First-principles data

KI (Fm-3m), (001) surface, 7.2 Å film by PBE → mean nearest-neighbour distance 3.540 Å, separation of the film's two opposite outermost atomic planes 3.716 Å, shortest interatomic distance 3.540 Å
HfZrO4(010) (#11), 5.4 Å thick film by PBE → mean nearest-neighbour distance 2.017 Å, separation of the film's two opposite outermost atomic planes 5.093 Å, shortest interatomic distance 1.935 Å
hcp Re(11-20), 9.7 Å thick film by PBE → mean nearest-neighbour distance 2.584 Å, separation of the film's two opposite outermost atomic planes 8.009 Å, shortest interatomic distance 2.537 Å
EuFe2As2(101) (#139), 11.0 Å thick film by PBEsol → mean nearest-neighbour distance 2.415 Å, separation of the film's two opposite outermost atomic planes 10.20 Å, shortest interatomic distance 2.253 Å
NiAgCu2(100) (#119), 7.4 Å thick film by r2SCAN → mean nearest-neighbour distance 2.515 Å, separation of the film's two opposite outermost atomic planes 5.923 Å, shortest interatomic distance 2.478 Å
AlBNSb (R3m), (11-20) surface, 10.2 Å film by PBEsol → mean nearest-neighbour distance 1.793 Å, separation of the film's two opposite outermost atomic planes 9.614 Å, shortest interatomic distance 1.413 Å
Y2SSe2(11-20) (#187), 6.6 Å thick film by PBE → mean nearest-neighbour distance 2.679 Å, separation of the film's two opposite outermost atomic planes 4.612 Å, shortest interatomic distance 2.488 Å
TaWGe2Si2(100) (#12), 12.3 Å thick film by PBE → mean nearest-neighbour distance 2.640 Å, separation of the film's two opposite outermost atomic planes 11.00 Å, shortest interatomic distance 2.540 Å
Hf4S4TeSe3, sheet by r2SCAN → mean nearest-neighbour distance 2.599 Å, out-of-plane distance between the outermost atoms 3.483 Å, unit-cell edge length a 7.453 Å, b lattice parameter 12.89 Å, mean interatomic distance between selenium and its 3 nearest neighbouring atoms 2.662 Å, mean interatomic distance between tellurium and its 3 nearest neighbouring atoms 2.886 Å
Ti2SO (Imm2), (010) surface, 9.2 Å film by PBEsol → mean nearest-neighbour distance 2.122 Å, separation of the film's two opposite outermost atomic planes 7.510 Å, shortest interatomic distance 1.930 Å
Ti2HgSn, thin film exposing the (110) face, t_film ≈ 7 Å, surface ∥ parent {101}_tet, Zn replacing the outermost Hg by PBEsol → mean nearest-neighbour distance 2.787 Å, out-of-plane distance between the outermost atoms 5.301 Å, first-neighbor distance from a substitutional site to the film's host atoms 2.786 Å
ilmenite-type MgGeO3(11-20) (#148), 7.4 Å thick film by LDA → mean nearest-neighbour distance 1.869 Å, separation of the film's two opposite outermost atomic planes 6.635 Å, shortest interatomic distance 1.788 Å
Nb3VN4(11-20) (#187), 5.8 Å thick film by PBEsol → mean nearest-neighbour distance 2.013 Å, separation of the film's two opposite outermost atomic planes 4.361 Å, shortest interatomic distance 1.875 Å
MgCdZn2O4 (Amm2), (010) surface, 3.9 Å film by PBEsol → mean nearest-neighbour distance 1.941 Å, separation of the film's two opposite outermost atomic planes 2.787 Å, shortest interatomic distance 1.916 Å
Ga8Te3SeS4, sheet by r2SCAN → mean nearest-neighbour distance 2.414 Å, out-of-plane distance between the outermost atoms 5.209 Å, unit-cell edge length a 7.644 Å, b lattice parameter 13.13 Å, mean interatomic distance between selenium and its 3 nearest neighbouring atoms 2.478 Å, mean interatomic distance between tellurium and its 3 nearest neighbouring atoms 2.634 Å
ScGaAlN3 (P3m1), (11-20) surface, 8.1 Å film by PBEsol → mean nearest-neighbour distance 1.903 Å, separation of the film's two opposite outermost atomic planes 6.845 Å, shortest interatomic distance 1.809 Å
NiSi(010) (#59), 9.8 Å thick film by PBEsol → mean nearest-neighbour distance 2.313 Å, separation of the film's two opposite outermost atomic planes 8.162 Å, shortest interatomic distance 2.267 Å
NbMo2(0001) (#164), 11.2 Å thick film by PBE → mean nearest-neighbour distance 2.650 Å, separation of the film's two opposite outermost atomic planes 9.683 Å, shortest interatomic distance 2.483 Å
Ag2Cu3Al5 (C2/m), (010) surface, 8.3 Å film by PBEsol → mean nearest-neighbour distance 2.508 Å, separation of the film's two opposite outermost atomic planes 6.462 Å, shortest interatomic distance 2.432 Å
Sr2CuO3(010) (#71), 8.0 Å thick film by PBE → mean nearest-neighbour distance 2.117 Å, separation of the film's two opposite outermost atomic planes 6.338 Å, shortest interatomic distance 1.901 Å
WSeTe (#164), 2D sheet, 1L by PBE+D3(BJ) → mean nearest-neighbour distance 2.604 Å, out-of-plane distance between the outermost atoms 3.513 Å, unit-cell edge length a 3.390 Å
MgCd4Se5(100) (#119), 6.4 Å thick film by PBEsol → mean nearest-neighbour distance 2.578 Å, separation of the film's two opposite outermost atomic planes 4.650 Å, shortest interatomic distance 2.510 Å
MgCdSe2(11-20) (#160), 8.6 Å thick film by r2SCAN → mean nearest-neighbour distance 2.547 Å, separation of the film's two opposite outermost atomic planes 6.934 Å, shortest interatomic distance 2.507 Å
VO2, thin film exposing the (001) face, approximately 7 Å thick, with Mn on the outermost V sites by PBE → mean nearest-neighbour distance 1.853 Å, out-of-plane distance between the outermost atoms 5.564 Å, first-neighbor distance from a substitutional site to the film's host atoms 1.898 Å
Fe (Im-3m), (111) surface, 12.7 Å film by LDA → mean nearest-neighbour distance 2.307 Å, separation of the film's two opposite outermost atomic planes 11.54 Å, shortest interatomic distance 2.241 Å
ZrTiO4(100) (#12), 5.1 Å thick film by PBEsol → mean nearest-neighbour distance 1.959 Å, separation of the film's two opposite outermost atomic planes 3.957 Å, shortest interatomic distance 1.880 Å
theta-Al2O3(001) (#12), 16.5 Å thick film by PBE → mean nearest-neighbour distance 1.788 Å, separation of the film's two opposite outermost atomic planes 15.44 Å, shortest interatomic distance 1.719 Å
ε-GaTe, 2D sheet, 1L by r2SCAN+D3(BJ) → mean nearest-neighbour distance 2.546 Å, out-of-plane distance between the outermost atoms 4.949 Å, unit-cell edge length a 4.068 Å
CoRhAl2 (P4/mmm), (110) surface, 6.2 Å film by PBE → mean nearest-neighbour distance 2.488 Å, separation of the film's two opposite outermost atomic planes 4.251 Å, shortest interatomic distance 2.417 Å
Ag(111), 4.7 Å thick film by PBEsol → mean nearest-neighbour distance 2.864 Å, separation of the film's two opposite outermost atomic planes 2.368 Å, shortest interatomic distance 2.864 Å
Cr2AsSb(11-20) (#187), 5.7 Å thick film by PBE → mean nearest-neighbour distance 2.551 Å, separation of the film's two opposite outermost atomic planes 4.187 Å, shortest interatomic distance 2.510 Å
HfTiN2(010) (#59), 6.6 Å thick film by PBE → mean nearest-neighbour distance 2.128 Å, separation of the film's two opposite outermost atomic planes 4.550 Å, shortest interatomic distance 2.012 Å